formula	symmetry	system	functional	result
Sc6Ru4Ir	Imm2	-	r²SCAN+SOC	electronic density of states near the Fermi level (within about 0.4 eV) 0.591 states/eV per atom; mixing enthalpy with respect to Immm Sc$_{6}$Ir$_{5}$ and Immm Sc$_{6}$Ru$_{5}$ 1.874 meV/atom
LaAuZn$_{2}$Ge	I4mm, #107	point defect Ni$_{Au}$, substituted fraction x = 1/5	hybrid DFT (HSE06)	electronic density of states near the Fermi level (within about 0.4 eV) 0.327 states/eV per atom